DFT-r2SCAN gives an O atom (bonded to 4 Zn; 3.09 Å from the defect) at an O vacancy holding one H (charge +1; as H on metal; the missing O was bonded to 1 Ga and 2 Zn; nearest metals Ga at 1.8 Å, Zn at 1.9 Å, Zn at 2.4 Å, Zn at 3.3 Å and Zn at 3.6 Å) in amorphous gallium zinc oxide with an atomic Ga:Zn ratio of 1:5 (remark: such values missed their lab check; a learned potential made the glass) an oxygen-17 quadrupolar coupling C_Q of -1.34 MHz and a quadrupolar asymmetry of 0.52.
DFT-PBEsol predicts that Ag-site P impurity at the edge dislocation (b = 1/2⟨110⟩) in Ag (Fm3̄m) (b = 1/2⟨110⟩, line direction ⟨112⟩, slip plane (111), defect spacing of 9.9 Å along the line) has a P nearest-neighbour distance in bulk of 2.84 Å and a Löwdin atomic charge on P (bulk) of -0.86 e.